First-principles data

At the EV93 level, Mg$_2$BiO$_4$ (magnesium bismuth oxide) in I4$_1$/amd, no. 141 shows an electronic DOS in a window of about ±0.4 eV centered on the Fermi energy of 0.284 states/eV per atom.

According to DFT (PBEsol), La$_5$GdPtMg$_2$ intermetallic in Amm2, no. 38 has an electronic DOS in a window of about ±0.4 eV centered on the Fermi energy of 1.519 states/eV per atom, a spin polarization near the Fermi level of -21.60 % and a max. atomic spin moment m$_s$ of 6.958 μ_B.

According to r²SCAN+D3(BJ)-ATM, selenium on the oxygen site (Se$_{O}$) (next to 1 Cu) in Ba$_2$CuO$_3$ (barium copper oxide) in Immm, no. 71 (site fraction 1/15) has an electronic DOS in a window of about ±0.4 eV centered on the Fermi energy of 0.123 states/eV per atom.

According to r2SCAN meta-GGA, Pt4Mg5Ga in C2/m has an electronic DOS in a window of about ±0.4 eV centered on the Fermi energy of 0.395 states/eV per atom and a Pt$_2$Mg$_3$–Pt$_2$Ga$_3$ mixing energy (P-3m1 endmembers as reference) of -15.21 meV per atom.

At the HSE06 hybrid DFT level, Hf5ZrC3O2 in P1 shows an electronic DOS in a window of about ±0.4 eV centered on the Fermi energy of 0.229 states/eV per atom and a Zr$_6$C$_3$O$_2$–Hf$_6$C$_3$O$_2$ mixing energy (C2/m endmembers as reference) of -2.556 meV per atom.

According to HSE06 hybrid DFT, Pd$_2$Bi intermetallic in P-62m, no. 189 has an electronic DOS in a window of about ±0.4 eV centered on the Fermi energy of 0.405 states/eV per atom.

According to DFT (PBEsol), a neutral boron vacancy defect (v$_{B}$) (site 2 of 2) in La$_3$B$_4$ (lanthanum boride) in Immm, no. 71 (35 atoms/cell) has an electronic DOS in a window of about ±0.4 eV centered on the Fermi energy of 0.719 states/eV per atom.

According to DFT (PBEsol), O substituting for P (4-fold site) in LaCu4P3 in P4/mmm (1 in 12) has an electronic DOS in a window of about ±0.4 eV centered on the Fermi energy of 0.333 states/eV per atom.

According to AM05, nickel on the platinum site (Ni$_{Pt}$) in Pt$_2$Si$_3$ (platinum silicide) in P6$_3$/mmc, no. 194 (site fraction 1/16) has an electronic DOS in a window of about ±0.4 eV centered on the Fermi energy of 0.291 states/eV per atom.

According to HSE06 hybrid DFT, Ag$_5$Cu$_6$Al intermetallic in Cm, no. 8 (remark: doubtful) has an electronic DOS in a window of about ±0.4 eV centered on the Fermi energy of 0.213 states/eV per atom.

At the OFR2 level, Y8AuGe5 in I-4 shows an electronic DOS in a window of about ±0.4 eV centered on the Fermi energy of 0.526 states/eV per atom.

At the HSEsol level, neutral palladium on the zirconium site (Pd$_{Zr}$) in ZrPdAs (zirconium palladium arsenide) in P31m, no. 157 (27 atoms/cell) shows an electronic DOS in a window of about ±0.4 eV centered on the Fermi energy of 0.374 states/eV per atom.

At the HISS level, neutral scandium on the yttrium site (Sc$_{Y}$) in YScRhPt intermetallic in P4mm, no. 99 (32 atoms/cell) shows an electronic DOS in a window of about ±0.4 eV centered on the Fermi energy of 0.411 states/eV per atom.

At the HSE12 level, vanadium on the iridium site in CsCl-type IrAl (site fraction 1/16) shows an electronic DOS in a window of about ±0.4 eV centered on the Fermi energy of 0.077 states/eV per atom, a spin polarization near the Fermi level of -2.33 %, a cell spin magnetic moment of 2.861 μ_B and a max. atomic spin moment m$_s$ of 2.450 μ_B.

According to DFT (PBEsol), Ga$_4$N$_2$PAs in Pm, no. 6 has an electronic DOS in a window of about ±0.4 eV centered on the Fermi energy of 0.101 states/eV per atom.

According to PBEsol+SOC, MoVW$_2$Se$_8$ (molybdenum vanadium tungsten selenide) in P2, no. 3 has an electronic DOS in a window of about ±0.4 eV centered on the Fermi energy of 0.396 states/eV per atom.

According to HISS, neutral germanium on the silicon site (Ge$_{Si}$) in Ba$_2$CuGeSi$_2$ in Fmmm, no. 69 (24 atoms/cell) has an electronic DOS in a window of about ±0.4 eV centered on the Fermi energy of 0.188 states/eV per atom.

According to optB88-vdW, magnesium on the platinum site (Mg$_{Pt}$) in Pt$_2$B (platinum boride) in P6$_3$/mmc, no. 194 (site fraction 1/16) has an electronic DOS in a window of about ±0.4 eV centered on the Fermi energy of 0.420 states/eV per atom.

At the HSE06 hybrid DFT level, Nb$_4$NiP (niobium nickel phosphide) in P4/mcc, no. 124 shows an electronic DOS in a window of about ±0.4 eV centered on the Fermi energy of 0.615 states/eV per atom.

According to HSE12, neutral silicon on the tin site (Si$_{Sn}$) (site 2 of 4) in ordered Sn$_{0.4}$Si$_{0.1}$Ge$_{0.5}$ in Cm, no. 8 (30 atoms/cell) has an electronic DOS in a window of about ±0.4 eV centered on the Fermi energy of 0.022 states/eV per atom.

According to DFT (PBEsol), a neutral indium vacancy defect (v$_{In}$) (11-fold site) in LaAgIn$_5$ intermetallic in P4/mmm, no. 123 (28 atoms/cell) has an electronic DOS in a window of about ±0.4 eV centered on the Fermi energy of 0.461 states/eV per atom.

According to DFT (PBEsol), zirconium on the tantalum site (Zr$_{Ta}$) in HfTaAg intermetallic in P4/nmm, no. 129 (site fraction 1/8) has an electronic DOS in a window of about ±0.4 eV centered on the Fermi energy of 0.818 states/eV per atom.

According to GAM, a neutral B vacancy (6-fold site) in IrB3 in P-6m2 (72-atom cell) has an electronic DOS in a window of about ±0.4 eV centered on the Fermi energy of 0.409 states/eV per atom.

At the r2SCAN meta-GGA level, neutral iron on the cobalt site (Fe$_{Co}$) in Fe$_3$Co$_2$ intermetallic in I4/mmm, no. 139 (25 atoms/cell) shows an electronic DOS in a window of about ±0.4 eV centered on the Fermi energy of 0.350 states/eV per atom, a spin polarization near the Fermi level of -25.83 %, a cell spin magnetic moment of 61.38 μ_B and a max. atomic spin moment m$_s$ of 3.050 μ_B.

At the HSE06 hybrid DFT level, carbon on the nitrogen site (C$_{N}$) in Zr$_2$VPdN (zirconium vanadium palladium nitride) in P4/mmm, no. 123 (site fraction 1/6) (remark: doubtful: the cells may be in different spin or electronic states, so their differences needn't come from the stated change) shows an electronic DOS in a window of about ±0.4 eV centered on the Fermi energy of 0.445 states/eV per atom and a cell spin magnetic moment of 8.971 μ_B.

According to r2SCAN meta-GGA, a neutral Ni vacancy (next to 4 Ag, 4 Co and 4 Ni) in Co4Ni3Ag in P-4m2 (32-atom cell) has an electronic DOS in a window of about ±0.4 eV centered on the Fermi energy of 0.959 states/eV per atom, a spin polarization near the Fermi level of -70.53 %, a cell spin magnetic moment of 36.65 μ_B and a max. atomic spin moment m$_s$ of 2.007 μ_B.

At the DFT (PBEsol) level, a neutral niobium vacancy defect (v$_{Nb}$) (site 2 of 7) in ordered Ta$_{0.1875}$Nb$_{0.8125}$ in Amm2, no. 38 (32 atoms/cell) shows an electronic DOS in a window of about ±0.4 eV centered on the Fermi energy of 1.270 states/eV per atom.

According to r2SCAN meta-GGA, Y$_2$Ir$_4$RhB$_4$ (yttrium iridium rhodium boride) in Fmmm, no. 69 has an electronic DOS in a window of about ±0.4 eV centered on the Fermi energy of 0.255 states/eV per atom.

According to r2SCAN meta-GGA, a neutral Ag vacancy (site 1 of 5) in Ag12InAl3 in P4/mmm (32-atom cell) has an electronic DOS in a window of about ±0.4 eV centered on the Fermi energy of 0.310 states/eV per atom.

At the mBEEF level, aluminum on the tin site (Al$_{Sn}$) (next to 6 In and 6 Sn) in In$_7$Sn$_5$ intermetallic in Pmm2, no. 25 (6.67% Al substitution) shows an electronic DOS in a window of about ±0.4 eV centered on the Fermi energy of 0.459 states/eV per atom.

At the r²SCAN+SOC level, neutral platinum on the silicon site (Pt$_{Si}$) (site 1 of 3) in Y$_2$PtNi$_3$Si$_4$ (yttrium platinum nickel silicide) in P-4m2, no. 115 (30 atoms/cell) shows an electronic DOS in a window of about ±0.4 eV centered on the Fermi energy of 0.522 states/eV per atom.

At the DFT (PBEsol) level, SrMgRh$_4$ intermetallic in F-43m, no. 216 shows an electronic DOS in a window of about ±0.4 eV centered on the Fermi energy of 1.131 states/eV per atom.